DFT results

rev-vdW-DF2 gives HCl adsorbed on Rh(111) precovered with 6.0 Cl per nm² (1.01 nm² cell) a shortest bond from adsorbate Cl to surface Rh of 2.51 Å and a Cl-H bond length within the adsorbate of 1.33 Å.